DFT results

potassium aluminium molybdate [P-3m1] | HSE06 | calculated E<sub>gap</sub> 5.42 eV
niobium platinum germanide (Nb<sub>6</sub>PtGe) [Pm-3] | r2SCAN+rVV10 | calculated E<sub>gap</sub> 0.00 eV